r2SCAN+U+rVV10 run on Rb4FeSbCl12 (space group P4/mmm) finished: effective mass of electrons = 1.30 m0
r2SCAN+U run on hexagonal Ba₃Fe₂O₉Te (space group #186) finished: effective mass of electrons = 4.70 m0